Computed values

When a Si vacancy with added 2 H near the interface of SiO2 on 4H-SiC(11-20) (d = 2.3 Å into 4H-SiC from interface 1) is calculated with TASK (remark: one site in one model; a broken-symmetry spin state; the same calculation in HSE06 missed its lab check), the (0/-1) charge transition level above the VBM of 4H-SiC is 1.17 eV.